Computed values

Task: estimate the r²SCAN result for trigonal MgHf2Ni4Al (space group P312).
Answer: formation energy from the elements -0.5 eV atom⁻¹